{"formula": "outward migration of oxygen at Ru(10-10)", "case": "oxygen overlayer of 14.4 atoms/nm² (10 per cell), most loosely bound atom migrating from its most stable interstitial site in the top 2.15 Å to its most stable adsorption site, others left adsorbed", "xc": "rev-vdW-DF2", "remark": "not checked against measurements", "zero-point-exclusive overall barrier height [eV]": 0.87, "barrier zero-point correction ΔZPE [eV]": -0.05, "ν0(300 °C) [s⁻¹]": 1e+13}
{"formula": "amorphous InGaZnO4 bearing 6.9 OH groups per square nanometer", "case": "O atom (in C5H14NOSn; bonded to H and Sn; donating an H bond to O) of the adsorbed product of the step O-Sn(iPr)(NMe2)2* + H2O → O-Sn(iPr)(NMe2)(OH)* + HNMe2 (earlier: Sn(iPr)(NMe2)3 binds at O-H and loses NMe2 as HNMe2), surface concentration Γ = 0.86 nm⁻²", "xc": "r²SCAN+rVV10", "remark": "one small patch, and a learned potential made the glass; the surface is metastable, as it has a lower form; the product may have lower forms", "bonded O–H distance [Å]": 0.97, "bonded O–Sn distance [Å]": 2.02, "length of the hydrogen bond donated to oxygen, measured between H and the acceptor [Å]": 2.17, "height z (z = 0 at the top heavy atom of the adsorbate-free surface) [Å]": 0.5}
{"formula": "*AlH(CH3)2 decomposition to *AlH(CH3) + *CH3 over the Al-terminated (110) facet of Al3Ta already covered by 7.2 Br adatoms per nm²", "case": "supercell area of 1.4 nm²", "xc": "rev-vdW-DF2", "remark": "this method missed its lab check on clean surfaces' barriers; the layer has a lower arrangement that the search missed; the surface itself rearranges; counts from the reactant's rearranged layer; the top may be too high, as its layer is in a higher form than the reactant's; may include a further rebuilding of the surface; it binds differently on the clean surface", "change in apparent activation energy relative to the clean surface, both measured from the gas phase [eV]": 0.70}
{"formula": "B2H6 adsorbed on fluorinated rutile TiO2(110) with 5.2 terminal and 5.2 bridging F per nm²", "case": "molecular adsorption, coverage 0.87 nm⁻²", "xc": "RPBE-D3//r²SCAN+rVV10", "remark": "not checked against measurements; depends on the slab's thickness; the surface is metastable, as it has a lower form; at best metastable, as a reacted form is lower in r2SCAN+rVV10", "binding energy to the surface (negative if bound) [eV]": -0.22}
{"formula": "otherwise adsorbate-free GaAs(110) surface", "case": "reaction CH3* + H* → CH4(g) (recombinative desorption) at two top atoms that face each other across a trough (Ga-CH3 and As-H), 1.35 nm² supercell", "xc": "transition-state theory on HSE06-D3(BJ)//r²SCAN+rVV10", "remark": "r2SCAN+rVV10 missed its lab check on barriers", "common logarithm of the reaction rate constant over the barrier (s⁻¹) at T = 400 °C": 4.0, "common logarithm of the reaction rate constant over the barrier (s⁻¹) at T = 550 °C": 5.6, "common logarithm of the reaction rate constant over the barrier (s⁻¹) at T = 700 °C": 6.7}
{"formula": "zircon (ZrSiO4)", "case": "interstitial manganese atom", "xc": "DD-RSH-CAM", "remark": "a lower state may be missing; a charge may not be stable; the carriers may be the host's own; this method missed its lab check", "lowest stable net charge [e]": -1}
{"formula": "amorphous Ga-Zn mixed oxide with a molar Ga-to-Zn ratio of 1:5", "case": "O atom (bonded to 4 Zn; 2.52 Å from the defect) at an O vacancy (charge +2; the missing O was bonded to 1 Ga and 2 Zn; nearest metals Zn at 1.8 Å, Zn at 1.8 Å, Ga at 2.9 Å, Zn at 3.1 Å and Zn at 3.5 Å)", "xc": "LAK on r²SCAN geometries", "remark": "such values missed their lab check; a learned potential made the glass", "C_Q(¹⁷O) [MHz]": 3.64}
{"formula": "amorphous In-Ga-Zn-O (In:Ga:Zn = 3:1:2)", "case": "O atom (bonded to 3 In and 1 Ga; to 2 In and 1 Ga without the defect; 2.97 Å from the defect) at an O vacancy with one H 2.3 Å away (charge -1; as H on metal; the missing O was bonded to 3 In and 1 Ga; the metals nearest to the vacant site are Ga at 1.8 Å, In at 2.1 Å, In at 2.3 Å, In at 2.7 Å and Zn at 3.0 Å)", "xc": "r²SCAN", "remark": "such values missed their lab check; a learned potential made the glass; the structure isn't a minimum in HSE06; it may ionize in a larger cell; metals trap two of the electrons, and in HSE06 such forms are almost never as stable as charge +1", "C_Q(¹⁷O) [MHz]": 2.69, "electric-field-gradient (EFG) asymmetry η": 0.59}
{"formula": "Al(N(CH3)2)2F* on RuAl(110) with mixed Al/Ru termination", "xc": "r²SCAN+rVV10//rev-vdW-DF2", "remark": "the same calculation in rev-vdW-DF2 missed its lab check on binding energies; the slab's lower magnetic state isn't used", "harmonic free energy of adsorption at 10 Pa and 200 °C [eV]": -1.71, "harmonic free energy of adsorption at 10 Pa and 300 °C [eV]": -1.39, "harmonic free energy of adsorption at 10 Pa and 400 °C [eV]": -1.08}
{"formula": "gaseous CoCp(vtms)", "case": "name: (cyclopentadienyl)(vinyltrimethylsilane)cobalt", "xc": "ωB97M-V without VV10//ωB97X-D3(BJ)", "remark": "not checked against measurements", "static isotropic electronic polarizability α_iso [Å³]": 25.0}
{"formula": "homogeneous gas reaction MoO2Br2 + H2S → MoO(OH)(SH)Br2 (addition route)", "xc": "ωB97M-V//ωB97X-D3(BJ)", "remark": "not checked against measurements", "ΔH of reaction at 298 K [kJ mol⁻¹]": 26.8, "Gibbs free energy change for the reaction at 100 °C and 1 bar [kJ mol⁻¹]": 82.8, "Gibbs free energy change for the reaction at 200 °C and 1 bar [kJ mol⁻¹]": 97.7, "Gibbs free energy change for the reaction at 300 °C and 1 bar [kJ mol⁻¹]": 112.4, "Gibbs free energy change for the reaction at 400 °C and 1 bar [kJ mol⁻¹]": 126.8}
{"formula": "amorphous Ga-Zn mixed oxide with a molar Ga-to-Zn ratio of 5:1", "case": "O atom (bonded to 2 Ga; to 2 Ga and 1 Zn without the defect; 3.84 Å from the defect) at interstitial H (charge -1; as a hydroxyl; nearest metals Ga at 2.3 Å, Ga at 2.4 Å, Ga at 2.6 Å, Ga at 2.7 Å and Zn at 3.1 Å)", "xc": "r²SCAN", "remark": "not checked against measurements; a learned potential made the glass; metals trap two of the electrons; without the cell's charged background, about 0.2 eV higher per unit of positive charge; with the core hole its sign may differ", "initial-state O 1s core-level binding energy shift relative to the O average in the defect-free film [eV]": -0.54, "change in the atom's initial-state O 1s binding energy on introducing the defect [eV]": -0.09}